Calculated properties

An O atom (bonded to 2 Ga and 1 Zn; 3.67 Å from the defect) at interstitial H (charge +1; as a hydroxyl; nearest metals Ga at 2.4 Å, Zn at 2.5 Å, Ga at 2.8 Å, Zn at 2.9 Å and Ga at 3.1 Å) in In-Ga-Zn oxide (amorphous, 3:2:1 metal atomic ratio) was studied in DFT (r2SCAN) (remark: not checked against measurements; a learned potential made the glass; without the cell's charged background, about 0.2 eV higher per unit of positive charge; with the core hole its sign may differ), where its ΔE_B(O 1s, initial state) with respect to the pristine-film O average equals -0.40 eV and its initial-state O 1s core-level shift (CLS) from the same atom's binding energy in the pristine structure equals 0.14 eV.
An O atom (neighbours Zn at 1.86 Å (which has 4 O), Zn at 2.01 Å (5 O), In at 2.12 Å (5 O), In at 2.27 Å (5 O); 2.72 Å from the defect) at an O vacancy (charge 0; the missing O was bonded to 2 In and 2 Zn; nearest metals In at 1.6 Å, Zn at 1.9 Å, In at 2.2 Å, Zn at 2.7 Å and In at 3.8 Å) in amorphous ternary oxide containing indium and zinc in a mole ratio of 5 to 1 was studied in DFT (r2SCAN) (remark: not checked against measurements; a learned potential made the glass; it may ionize in a larger cell; with the core hole its sign may differ), where its ΔE_B(O 1s, initial state) with respect to the pristine-film O average equals 0.41 eV and its initial-state O 1s core-level shift (CLS) from the same atom's binding energy in the pristine structure equals 0.42 eV.
An O atom (bonded to 3 In; 3.75 Å from the defect) at an O vacancy (charge 0; the missing O was bonded to 4 In; nearest metals In at 1.8 Å, In at 2.1 Å, In at 2.4 Å, In at 2.6 Å and In at 3.8 Å) in In-Ga-Zn oxide (amorphous, 3:1:1 metal atomic ratio) was studied in DFT (r2SCAN) (remark: not checked against measurements; a learned potential made the glass; with the core hole its sign may differ), where its ΔE_B(O 1s, initial state) with respect to the pristine-film O average equals -0.08 eV and its initial-state O 1s core-level shift (CLS) from the same atom's binding energy in the pristine structure equals -0.02 eV.
An O atom (bonded to 2 In and 2 Zn; 3.55 Å from the defect) at interstitial H (charge -1; as a hydroxyl; nearest metals Zn at 2.5 Å, In at 2.8 Å, Zn at 2.9 Å, Zn at 3.1 Å and In at 3.1 Å) in amorphous ternary oxide containing indium and zinc in a mole ratio of 1 to 2 was studied in DFT (r2SCAN) (remark: not checked against measurements; a learned potential made the glass; it may ionize in a larger cell; metals trap two of the electrons, and in HSE06 such forms are almost never as stable as charge +1; without the cell's charged background, about 0.2 eV higher per unit of positive charge; with the core hole its sign may differ), where its ΔE_B(O 1s, initial state) with respect to the pristine-film O average equals -0.09 eV and its initial-state O 1s core-level shift (CLS) from the same atom's binding energy in the pristine structure equals 0.09 eV.
An O atom (bonded to 3 In and 1 Zn; 3.30 Å from the defect) at interstitial H (charge +1; as a hydroxyl; nearest metals Zn at 2.5 Å, In at 2.8 Å, In at 2.9 Å, In at 3.0 Å and In at 3.0 Å) in In-Ga-Zn oxide (amorphous, 10:1:1 metal atomic ratio) was studied in DFT (r2SCAN) (remark: not checked against measurements; a learned potential made the glass; the structure isn't a minimum in HSE06; includes a lasting rearrangement of the glass; without the cell's charged background, about 0.2 eV higher per unit of positive charge; with the core hole its sign may differ), where its ΔE_B(O 1s, initial state) with respect to the pristine-film O average equals 0.07 eV and its initial-state O 1s core-level shift (CLS) from the same atom's binding energy in the pristine structure equals -0.18 eV.
An O atom (bonded to 2 Ga and 1 Zn; 2.75 Å from the defect) at an O vacancy holding one H (charge -1; as H on metal; the missing O was bonded to 1 Ga and 3 Zn; nearest metals Zn at 1.8 Å, Zn at 1.9 Å, Zn at 1.9 Å, Ga at 2.3 Å and Zn at 3.2 Å) in amorphous ternary oxide containing gallium and zinc in a mole ratio of 1 to 2 was studied in DFT (r2SCAN) (remark: not checked against measurements; a learned potential made the glass; metals trap two of the electrons, and in HSE06 such forms are almost never as stable as charge +1; without the cell's charged background, about 0.2 eV higher per unit of positive charge; with the core hole its sign may differ), where its ΔE_B(O 1s, initial state) with respect to the pristine-film O average equals -0.11 eV and its initial-state O 1s core-level shift (CLS) from the same atom's binding energy in the pristine structure equals 0.10 eV.
An O atom (bonded to 2 Ga and 1 Zn; 2.76 Å from the defect) at interstitial H (charge -1; as H on metal; nearest metals Zn at 1.6 Å, Ga at 1.8 Å, Ga at 2.7 Å, Ga at 2.8 Å and Ga at 2.8 Å) in amorphous ternary oxide containing gallium and zinc in a mole ratio of 5 to 1 was studied in DFT (r2SCAN) (remark: not checked against measurements; a learned potential made the glass; usually not the lowest form at this charge; without the cell's charged background, about 0.2 eV higher per unit of positive charge; with the core hole its sign may differ), where its ΔE_B(O 1s, initial state) with respect to the pristine-film O average equals 0.24 eV and its initial-state O 1s core-level shift (CLS) from the same atom's binding energy in the pristine structure equals -0.02 eV.
An O atom (bonded to 2 In and 2 Ga; 3.43 Å from the defect) at an O vacancy with one H 3.2 Å away (charge -1; as H on metal; the missing O was bonded to 4 In; the metals nearest to the vacant site are In at 1.8 Å, In at 1.8 Å, In at 2.4 Å, In at 3.8 Å and In at 3.8 Å) in amorphous In-Ga oxide (In:Ga = 3:1) was studied in DFT (r2SCAN) (remark: not checked against measurements; a learned potential made the glass; metals trap two of the electrons, and in HSE06 such forms are almost never as stable as charge +1; without the cell's charged background, about 0.2 eV higher per unit of positive charge; with the core hole its sign may differ), where its ΔE_B(O 1s, initial state) with respect to the pristine-film O average equals 0.73 eV and its initial-state O 1s core-level shift (CLS) from the same atom's binding energy in the pristine structure equals -0.19 eV.
Within DFT (r2SCAN), an O atom (bonded to 1 In, 1 Ga and 2 Zn; 2.83 Å from the defect) at an O vacancy (charge +2; the missing O was bonded to 2 In and 1 Ga; nearest metals In at 2.2 Å, Ga at 2.8 Å, In at 3.0 Å, Zn at 3.2 Å and Ga at 3.3 Å) in In-Ga-Zn oxide (amorphous, 1:3:2 metal atomic ratio) (remark: not checked against measurements; a learned potential made the glass; without the cell's charged background, about 0.2 eV higher per unit of positive charge; with the core hole its sign may differ) is found to have a ΔE_B(O 1s, initial state) with respect to the pristine-film O average of 0.91 eV and an initial-state O 1s core-level shift (CLS) from the same atom's binding energy in the pristine structure of 0.44 eV.
Within DFT (r2SCAN), an O atom (bonded to 1 In and 2 Ga; 2.71 Å from the defect) at interstitial H (charge +1; as a hydroxyl; nearest metals Ga at 2.5 Å, In at 2.6 Å, Ga at 2.7 Å, In at 2.9 Å and Ga at 2.9 Å) in In-Ga-Zn oxide (amorphous, 2:3:1 metal atomic ratio) (remark: not checked against measurements; a learned potential made the glass; without the cell's charged background, about 0.2 eV higher per unit of positive charge; with the core hole its sign may differ) is found to have a ΔE_B(O 1s, initial state) with respect to the pristine-film O average of -0.65 eV and an initial-state O 1s core-level shift (CLS) from the same atom's binding energy in the pristine structure of -0.11 eV.
An O atom (bonded to 3 In and 1 Ga; 3.64 Å from the defect) at interstitial H (charge -1; as a hydroxyl; nearest metals In at 2.8 Å, In at 2.9 Å, Ga at 2.9 Å, In at 3.0 Å and In at 3.1 Å) in amorphous ternary oxide containing indium and gallium in a mole ratio of 2 to 1 was studied in DFT (r2SCAN) (remark: not checked against measurements; a learned potential made the glass; metals trap two of the electrons, and in HSE06 such forms are almost never as stable as charge +1; includes a lasting rearrangement of the glass; without the cell's charged background, about 0.2 eV higher per unit of positive charge; with the core hole its sign may differ), where its ΔE_B(O 1s, initial state) with respect to the pristine-film O average equals -0.16 eV and its initial-state O 1s core-level shift (CLS) from the same atom's binding energy in the pristine structure equals -0.11 eV.
An O atom (bonded to 2 In and 2 Zn; 3.07 Å from the defect) at interstitial H (charge -1; as H on metal; nearest metals Zn at 1.6 Å, In at 1.9 Å, Zn at 2.4 Å, Zn at 3.1 Å and Zn at 3.4 Å) in amorphous In-Zn oxide (In:Zn = 1:3) was studied in DFT (r2SCAN) (remark: not checked against measurements; a learned potential made the glass; usually not the lowest form at this charge; without the cell's charged background, about 0.2 eV higher per unit of positive charge; with the core hole its sign may differ), where its ΔE_B(O 1s, initial state) with respect to the pristine-film O average equals -0.03 eV and its initial-state O 1s core-level shift (CLS) from the same atom's binding energy in the pristine structure equals 0.03 eV.
An O atom (neighbours Ga at 1.89 Å (which has 5 O), Zn at 1.90 Å (4 O), Zn at 1.91 Å (5 O); 3.95 Å from the defect) at an O vacancy (charge 0; the missing O was bonded to 1 In and 3 Zn; nearest metals Zn at 1.5 Å, In at 1.9 Å, Zn at 2.3 Å, Zn at 2.5 Å and Zn at 3.7 Å) in amorphous In-Ga-Zn oxide (In:Ga:Zn = 2:1:2) was studied in DFT (r2SCAN) (remark: not checked against measurements; a learned potential made the glass; with the core hole its sign may differ), where its ΔE_B(O 1s, initial state) with respect to the pristine-film O average equals -0.49 eV and its initial-state O 1s core-level shift (CLS) from the same atom's binding energy in the pristine structure equals -0.50 eV.
An O atom (bonded to 1 In and 3 Ga; 2.57 Å from the defect) at an O vacancy (charge 0; the missing O was bonded to 1 In and 2 Ga; nearest metals Ga at 1.2 Å, In at 2.2 Å, Ga at 2.6 Å, Ga at 2.8 Å and Ga at 3.5 Å) in amorphous ternary oxide containing indium and gallium in a mole ratio of 1 to 2 was studied in DFT (r2SCAN) (remark: not checked against measurements; a learned potential made the glass; with the core hole its sign may differ), where its ΔE_B(O 1s, initial state) with respect to the pristine-film O average equals 0.05 eV and its initial-state O 1s core-level shift (CLS) from the same atom's binding energy in the pristine structure equals -0.01 eV.
An O atom (bonded to 1 In, 2 Ga and 1 Zn; 3.85 Å from the defect) at an O vacancy holding one H (charge +1; as H on metal; the missing O was bonded to 1 In, 1 Ga and 1 Zn; nearest metals Ga at 2.1 Å, Zn at 2.1 Å, In at 2.7 Å, Ga at 2.7 Å and Zn at 3.1 Å) in In-Ga-Zn oxide (amorphous, 1:4:1 metal atomic ratio) was studied in DFT (r2SCAN) (remark: not checked against measurements; a learned potential made the glass; without the cell's charged background, about 0.2 eV higher per unit of positive charge; with the core hole its sign may differ), where its ΔE_B(O 1s, initial state) with respect to the pristine-film O average equals 0.09 eV and its initial-state O 1s core-level shift (CLS) from the same atom's binding energy in the pristine structure equals -0.01 eV.
An O atom (bonded to 3 In and 1 Zn; 3.50 Å from the defect) at interstitial H (charge -1; as H on metal; nearest metals Zn at 1.6 Å, Zn at 2.2 Å, Zn at 2.7 Å, In at 2.8 Å and Zn at 3.0 Å) in amorphous In-Zn oxide (In:Zn = 2:1) was studied in DFT (r2SCAN) (remark: not checked against measurements; a learned potential made the glass; usually not the lowest form at this charge; includes a lasting rearrangement of the glass; without the cell's charged background, about 0.2 eV higher per unit of positive charge; with the core hole its sign may differ), where its ΔE_B(O 1s, initial state) with respect to the pristine-film O average equals -0.23 eV and its initial-state O 1s core-level shift (CLS) from the same atom's binding energy in the pristine structure equals -0.04 eV.